Within r²SCAN, Ba1 O6 Sr1 Zr2 [Pmc2<sub>1</sub>] is found to have a formation energy from the elements of -3.58 eV atom⁻¹.
Within r²SCAN, Bi2 Li1 Na1 [P4/mmm] is found to have a formation energy from the elements of -0.39 eV atom⁻¹.
Pb1 Sn1 Sr1 [Cmcm] was studied in r²SCAN+rVV10, where its formation energy from the elements equals -0.47 eV atom⁻¹.
hafnium(IV) sulfide [P4<sub>2</sub>/mnm] was studied in r²SCAN+rVV10, where its formation energy from the elements equals -1.70 eV atom⁻¹.
BaPbAlTaO6 [F-43m] was studied in r²SCAN, where its formation energy from the elements equals -2.86 eV atom⁻¹.
Within BEEF-vdW, ZrAl3-type Pd<sub>3</sub>In [I4/mmm] is found to have a formation energy from the elements of -0.46 eV atom⁻¹.
Within r²SCAN, B2 O8 Si2 Sr1 [Pnma] (NM calculation) is found to have a formation energy from the elements of -3.00 eV atom⁻¹.
Within r²SCAN, Cu1 Sn1 Ti1 [P6<sub>3</sub>mc] is found to have a formation energy from the elements of -0.24 eV atom⁻¹.
potassium magnesium hydride [Pm-3m] was studied in r²SCAN, where its formation energy from the elements equals -0.36 eV atom⁻¹.
Within r²SCAN+rVV10, Mn4 S1 Se3 [P-43m] is found to have a formation energy from the elements of -0.95 eV atom⁻¹.
KMgSb [P4/nmm] was studied in HSE06, where its formation energy from the elements equals -0.69 eV atom⁻¹.
Within r²SCAN, Cl13 Li4 Mg3 Na3 [P6<sub>3</sub>] is found to have a formation energy from the elements of -2.05 eV atom⁻¹.